First-principles data

Q: What does harmonic transition-state theory on rev-vdW-DF2 give for the reaction SiClF* → SiF* + Cl* on Si-terminated C54-TiSi2(111) (remark: this method missed its lab check on barriers; the saddle has no imaginary mode on a rigid slab; the surface itself rearranges)?
A: The log10 k_fwd (s⁻¹) at 200 °C is 6.8, the log10 k_fwd (s⁻¹) at 300 °C is 7.7, the log10 k_fwd (s⁻¹) at 400 °C is 8.4 and the log10 of the site-normalized backward rate constant in s⁻¹ at unit coverages, 300 °C is 10.2.

Task: estimate the harmonic transition-state theory on RPBE//rev-vdW-DF2 result for the reaction CH3C(CH)OH* → CH2C(CH)OH* + H* on Ru(10-11).
Answer: log10 k_fwd (s⁻¹) at 200 °C 5.7, log10 k_fwd (s⁻¹) at 300 °C 6.9, log10 k_fwd (s⁻¹) at 400 °C 7.8 and log10 of the site-normalized backward rate constant in s⁻¹ at unit coverages, 300 °C 3.4

Task: estimate the harmonic transition-state theory on optB88-vdW//rev-vdW-DF2 result for the Al(CH3)2* fragmentation step giving Al(CH3)* + CH3* on an Rh(211) slab (remark: the same calculation in rev-vdW-DF2 missed its lab check on barriers).
Answer: log10 k_fwd (s⁻¹) at 200 °C 12.6, log10 k_fwd (s⁻¹) at 300 °C 12.6, log10 k_fwd (s⁻¹) at 400 °C 12.6 and log10 of the site-normalized backward rate constant in s⁻¹ at unit coverages, 300 °C 5.5

Task: estimate the harmonic transition-state theory on RPBE//rev-vdW-DF2 result for the elementary step CH3NCH2* + O* → CH3NCH* + OH* on W(110).
Answer: log10 of the forward reaction rate per site in s⁻¹ at unit coverages and 200 °C -3.4, log10 of the forward reaction rate per site in s⁻¹ at unit coverages and 300 °C -0.5, log10 of the forward reaction rate per site in s⁻¹ at unit coverages and 400 °C 1.5 and log10 of the site-normalized backward rate constant in s⁻¹ at unit coverages, 300 °C 4.6

Q: What does harmonic transition-state theory on RPBE//rev-vdW-DF2 give for the reaction cyclo[CCH2CH2CHCHCH2CH2CH]* + O* → cyclo[CCH2CH2CHCCH2CH2CH]* + OH* on Ir(111)?
A: The log10 of the forward reaction rate per site in s⁻¹ at unit coverages and 200 °C is 1.9, the log10 of the forward reaction rate per site in s⁻¹ at unit coverages and 300 °C is 3.9, the log10 of the forward reaction rate per site in s⁻¹ at unit coverages and 400 °C is 5.3 and the log10 of the site-normalized backward rate constant in s⁻¹ at unit coverages, 300 °C is 2.6.

Q: What does harmonic transition-state theory on optB88-vdW//rev-vdW-DF2 give for the reaction Mo((CH3)3CN)2(N(CH3)2)2* → Mo(CH3C(CH2)(CH3)N)((CH3)3CN)(N(CH3)2)2* + H* on Mo(321) (remark: the same calculation in rev-vdW-DF2 missed its lab check on barriers)?
A: The log10 k_fwd (s⁻¹) at 200 °C is 7.6, the log10 k_fwd (s⁻¹) at 300 °C is 8.5, the log10 k_fwd (s⁻¹) at 400 °C is 9.2, the log10 of the site-normalized backward rate constant in s⁻¹ at unit coverages, 300 °C is -0.6 and the log10 of the reactive sticking coefficient at 300 °C is 0.0.